Simulation summary

Within PBEsol, Si randomly substituted for Cu in cubic Cu (space group Fm-3m) (N_defects/N_sites = 2.9/100) is found to have a ρ_calc of 9.16 g cm⁻³ and a ΔV/V0 vs. the defect-free crystal with equal site count (uncertainty ≥ 0.5 percentage points) of 0.6 %.

wurtzite Al0.67Sc0.33N with Zn on 12.5% of the cation sites and compensating vacancies on 4.17% of the N sites (stress-free, one quasi-random Al26Sc16Zn6N46 cell) was studied in r2SCAN+rVV10, where its mass density ρ equals 3.622 g cm⁻³, its ω_eff,⊥ of the polar phonons (⊥ c) equals 569 cm^-1 and its effective polar phonon frequency (∥ c) equals 440 cm^-1.

solid Zr(C8H9)(C7H7) (C8H9 has SMILES C=CCc1ccc[cH-]1, C7H7 has SMILES C1=CC=C[CH-]C=C1) (molecular crystal, sp. gr. P21/c, Z_prim = 4, one ordered configuration of the disordered crystal) was studied in rev-vdW-DF2, where its D_calc equals 1.576 g cm⁻³ and its lattice parameter along the unique axis equals 8.019 Å.

RuSi in amorphous form (quenched from the melt) was studied in PBEsol (remark: a learned potential made the glass), where its dens. equals 7.96 g cm⁻³ and its volume change from the Pm-3m crystal with as many atoms (uncertain by 0.5 points or more) equals 8.9 %.

solid Ni(C13H15)2 (C13H15 has SMILES CC(C)(C)[c-]1ccc2ccccc21) (molecular crystal, space group P-1, 2 formula units per primitive cell) was studied in rev-vdW-DF2 (remark: the crystal's structure is less sure, from a coarse mesh), where its D_calc equals 1.333 g cm⁻³.

Within r2SCAN+rVV10, Mg-doped monoclinic ZrO2 (P21/c) with Mg on 6.25% of cation sites and charge-compensating vacancies on 3.12% of O sites (Zr30Mg2O62 SQS supercell, one configuration, matched to the polar phase's (001) plane at 0% biaxial strain, own lowest-energy orientation) is found to have a mass density ρ of 5.636 g cm⁻³ and an effective polar phonon wavenumber of 351 cm^-1.

Within r2SCAN+rVV10, Gd-substituted polar orthorhombic HfO2 with Gd on 6.25% of cation sites and 1.56% of the O sites vacant to compensate it (film orientation (111), -2% biaxial strain, Hf30Gd2O63 simulation cell, one quasi-random structure) is found to have a mass density ρ of 10.551 g cm⁻³ and an effective polar phonon wavenumber of 315 cm^-1.

Within r2SCAN+rVV10, Y-substituted polar orthorhombic ZrO2 with Y on 6.25% of cation sites and 1.56% of the O sites vacant to compensate it (film orientation (001), -2% biaxial strain, Zr30Y2O63 simulation cell, one quasi-random structure) is found to have a mass density ρ of 6.103 g cm⁻³ and an effective polar phonon wavenumber of 313 cm^-1.

Within r2SCAN+rVV10, the tetragonal (P42/nmc) phase of ZrO2 doped with Ba on 3.12% of cation sites, with 1.56% of the O sites vacant for charge compensation (0 GPa, Zr31BaO63 quasirandom supercell, single configuration) is found to have a mass density ρ of 6.060 g cm⁻³.

Randomly placed Si atoms on Ta sites in TaC (space group Fm-3m) (5.8 per 100 lattice sites, or 12% of the Ta sites) was studied in PBEsol, where its ρ_calc equals 13.5 g cm⁻³ and its ΔV/V0 vs. the defect-free crystal with equal site count (uncertainty ≥ 0.5 percentage points) equals -1.9 %.

polar orthorhombic (Pca21) Hf0.5Zr0.5O2 with N on 3.12% of the anion sites and compensating vacancies on 1.56% of the O sites (stress-free, one quasi-random Hf16Zr16O61N2 cell) was studied in r2SCAN+rVV10, where its mass density ρ equals 8.213 g cm⁻³ and its effective polar phonon wavenumber equals 312 cm^-1.

Within r2SCAN+rVV10, Al-doped monoclinic Hf0.5Zr0.5O2 (P21/c) with Al on 18.8% of cation sites and charge-compensating vacancies on 4.69% of O sites (0 GPa, Hf13Zr13Al6O61 quasirandom supercell, single configuration) is found to have a mass density ρ of 7.243 g cm⁻³ and an effective polar phonon wavenumber of 334 cm^-1.

polar orthorhombic (Pca21) Hf0.5Zr0.5O2 with Sr on 6.25% of the cation sites and compensating vacancies on 3.12% of the O sites ((111) film at 0% biaxial strain, one quasi-random Hf15Zr15Sr2O62 cell) was studied in r2SCAN+rVV10, where its mass density ρ equals 7.955 g cm⁻³ and its effective polar phonon wavenumber equals 297 cm^-1.

Within r2SCAN+rVV10, Ca-substituted polar orthorhombic HfO2 with Ca on 3.12% of cation sites and 1.56% of the O sites vacant to compensate it (film orientation (001), 0% biaxial strain, Hf31CaO63 simulation cell, one quasi-random structure) is found to have a mass density ρ of 10.263 g cm⁻³ and an effective polar phonon wavenumber of 308 cm^-1.

Within PBEsol, P randomly substituted for Co in hexagonal Co (space group P63/mmc) (12.0 per 100 host sites, ferromagnetic initial configuration) is found to have a ρ_calc of 8.99 g cm⁻³ and a ΔV/V0 vs. the defect-free crystal with equal site count (uncertainty ≥ 0.5 percentage points) of -0.3 %.

Within r2SCAN+rVV10, Y-substituted wurtzite Al0.67Sc0.33N (8.33% cation-site substitution) (film orientation (0001), +3% biaxial strain, Al28Sc16Y4N48 simulation cell, one quasi-random structure) is found to have a mass density ρ of 3.556 g cm⁻³, an ω_eff,⊥ of the polar phonons (⊥ c) of 556 cm^-1 and an effective polar phonon frequency (∥ c) of 401 cm^-1.